crystal & space group & functional & result \\
\hline
Sr₂CuO₂I₂ & I4/mmm, tetragonal & HSE06 & sizes of the largest moments within atomic spheres (Cu) 0.67 μB \\
CsV(SO₄)₂ & R3̄, rhombohedral & HSE06 & sizes of the largest moments within atomic spheres (V) 1.58 μB \\
Co₃OF₅ & P2₁, monoclinic & HSE06 & sizes of the largest moments within atomic spheres (Co) 2.86 μB; sizes of the largest moments within atomic spheres (O) 0.36 μB \\
K3Zn2FeF9 & C2/m & HSE06 & sizes of the largest moments within atomic spheres (Fe) 3.48 μB \\